DFT results

Na(Mg) in MgCN2 (space group #166) (site fraction 1/16) was studied in LC-ωPBE (remark: doubtful), where its net spin magnetization integrated over the cell equals 1 Bohr magnetons. The (100) surface of AlAg2 (space group #129) (t_film = 4.3 Å) was studied in MS-PBEl (remark: doubtful: it includes the strain energy of another functional's geometry), where its specific surface energy equals 1.00 J/m^2. Within r2SCAN+rVV10, Sc(Mo) (site 4 of 5) in a sheet of ordered MoSe1.6Te0.4 (10% Sc-doped) (remark: doubtful) is found to have a net spin magnetization integrated over the cell of 0.345 Bohr magnetons and a maximum spin magnetic moment on a single atom of 0.544 Bohr magnetons. Within HSE06, a (001)-oriented slab of TiPSe (film thickness ~12 Å, plane indexed on the ordered lattice, S replacing the outermost Se atoms) is found to have a workfunction of 5.20 eV. Within r2SCAN+D4, the (11-20) surface of Cd2MgSTe2 (space group #156) (t_film = 4.4 Å) is found to have an EA of 3.29 eV. Neutral V(Mn) in Ga2CoMn (space group #139) (32-atom cell, chemical potentials of the pure elements) was studied in PBEsol, where its ΔEf equals -0.17 eV. Within LDA, InPt2Np2 (space group #127) (remark: not the ground state) is found to have a mean density of states in a window of roughly ±0.2 eV centred on EF of 3.430 states/eV per atom, a spin polarisation in the vicinity of the Fermi level of 81.53 % and a maximum spin magnetic moment on a single atom of 3.239 Bohr magnetons. Within LDA, Ru2B3C (space group Fmm2) (remark: doubtful: the cell and its end members may not have kept one structure) is found to have a mixing energy relative to RuB2 and RuC2 in the Pmmn structure of 130.7 meV/atom.